Computed values

When InScN2 [P-3m1] (P-3m1 order with 25% unlike pairs) is calculated with HSE12s (remark: doubtful: it includes the strain energy of another functional's geometry), the energy relative to the P-3m1 order with 50% unlike pairs is -5.647 meV/atom.
When InSnCu2 [P-6m2] is calculated with RPA@r²SCAN, the energy relative to the P-3m1 order with 50% unlike pairs is -3.770 meV/atom.
When Cu₂SnBi [P3m1] is calculated with r²SCAN (remark: doubtful), the energy relative to the P-3m1 order with 50% unlike pairs is -1.671 meV/atom.